DFT results

DD-PBE0 on HSE06 geometries predicts that Al on Zr's site next to Sc on Zr's site in monoclinic ZrO2 (space group P21/c) (charge -1, spin 1/2, about C1 symmetry, nucleus: Zr with 7 O at 2.05 to 2.30 Å, 4.76 Å from the atom with the most spin) (remark: this charge is never the stable one; the isotropic part lacks core polarization) has a ⁹¹Zr anisotropic hyperfine coupling constant b (A∥ = a + 2b) of -0.49 MHz.